Computed values

Crystal; Symmetry; System; Functional; Seebeck coefficient at 900 K (doping 1e+18 per cm³) [μV/K]; Seebeck coefficient at 900 K (doping 1e+19 per cm³) [μV/K]; Seebeck coefficient at 900 K (doping 1e+20 per cm³) [μV/K]; Seebeck coefficient at 900 K (doping 1e+21 per cm³) [μV/K]
ordered MgSn0.5Si0.5As2; #82; p-type carriers; r2SCAN + SOC; 714; 517; 323; 152
Mg3Hf2ZrN6; #12; p-type carriers; r2SCAN + SOC; 760; 563; 366; 180